Y on Ge's site in rutile GeO2 (P42/mnm) (charge +1, spin 1, about C2v symmetry, nucleus: Ge with 6 O at 1.83 to 1.98 Å, 1.98 Å from the atom with the most spin, mean of 2 alike) was studied in HSE, where its nuclear quadrupole coupling constant CQ of ⁷³Ge equals 19.1 MHz, its η equals 0.85, its Voronoi atomic spin population ρ equals -0.008 electrons, its atomic s spin population ρs (PAW sphere) equals -0.003 electrons, its p-orbital spin population in the atom's PAW sphere equals -0.007 electrons and its d contribution to the site's PAW-sphere spin magnetisation equals -0.002 electrons.